Al8Pt2Rh3Ir3 (Fmm2), Fmm2 site ordering, fraction of unlike pairs = 57%
functional: PET-MAD-S 1.6 (machine-learned potential)
remark: doubtful: it relaxed to a cell whose proportions differ from the given one's by over 8%
volume: 13.6 Å³ per atom

NiFe (Pm-3m)
functional: DFT-r2SCAN
density: 8.289 g/cm³
mean distance to the nearest neighbour: 2.461 Å
lattice constant a: 2.842 Å
shortest distance from Ni to another atom: 2.461 Å
measured: NiFe (tetrataenite, P4/mmm): density 8.275 g/cm³ (calculated from cell)